Calculated properties

| formula | space group | system | method | remark | result | expt. |
|---|---|---|---|---|---|---|
| Ru₃Ir | Pmm2 | biaxially strained by +3% in the (001) plane | GGA-PBEsol | doubtful | avg. Fermi velocity vF 5.073 10⁵ m/s | - |
| B2 LiAu | - | - | r2SCAN+rVV10 | doubtful | avg. Fermi velocity vF 9.520 10⁵ m/s | - |
| 4H-Au | P6₃/mmc | - | TPSS | - | avg. Fermi velocity vF 13.14 10⁵ m/s | - |
| L10 NiCu | - | -0.5% uniaxial deformation along [110] | GGA-PBEsol | - | avg. Fermi velocity vF 2.847 10⁵ m/s; total energy per atom referenced to zero strain 0.065 meV/atom; axial stress under uniaxial loading (tensile positive) -0.501 GPa | - |
| α-MnTe | - | biaxially strained by -1% in the (0001) plane | DFT-LDA | - | avg. Fermi velocity vF 3.025 10⁵ m/s; maximum site-projected spin moment 4.041 Bohr magnetons | unstrained MnTe (NiAs type, P63/mmc): ordered moment 5 μB (for Mn) |
| ThPb | Pm-3m | - | BLYP | doubtful | avg. Fermi velocity vF 2.928 10⁵ m/s | - |
| Ti2SiGe | C2/m | +2% biaxial strain in the (001) plane | r²SCAN | doubtful | avg. Fermi velocity vF 3.776 10⁵ m/s | - |
| CuScPCl | R3m | - | PBE+D3(BJ) | - | avg. Fermi velocity vF 2.484 10⁵ m/s; spin polarisation in the vicinity of the Fermi level 47.77 %; maximum site-projected spin moment 0.235 Bohr magnetons | - |
| Cu | - | - | AM05 | doubtful | avg. Fermi velocity vF 10.81 10⁵ m/s | - |
| ThZn2 | P6/mmm | +2.4% shear strain between [1-100] and [11-20] | rev-vdW-DF2 | doubtful | avg. Fermi velocity vF 3.288 10⁵ m/s | - |
| WHfCSi | R3m | - | r²SCAN | - | avg. Fermi velocity vF 3.815 10⁵ m/s | - |
| Mg₂PdZn | P4/mmm | - | GGA-PBEsol | doubtful | avg. Fermi velocity vF 9.668 10⁵ m/s | - |